HCHO* → HCO* + H* step on an Ru(0001) slab with 3.1 Me-amd per nm² already adsorbed, 1.59 nm² cell, Me-amd: N,N'-dimethylacetamidinate
functional: harmonic transition-state theory on optB88-vdW//rev-vdW-DF2
remark: the same calculation in rev-vdW-DF2 missed its lab check on clean surfaces' barriers; an adsorbed state may be short-lived
300 °C reverse rate constant per site at unit coverages, log10(k/s⁻¹): 9.1

surface reaction CH<sub>3</sub>OH_ads → CH<sub>2</sub>OH_ads + H_ads on Rh(111) with 11.9 × 10¹⁴ cm⁻² of preadsorbed O, periodic surface cell of 1.01 square nanometres
functional: harmonic transition-state theory on rev-vdW-DF2
remark: this method missed its lab check on clean surfaces' barriers; the layer rearranges into a higher form than its reference, and a lower one may exist; the barrier may be too high, as the path starts above the reactants' lowest state
300 °C reverse rate constant per site at unit coverages, log10(k/s⁻¹): 11.1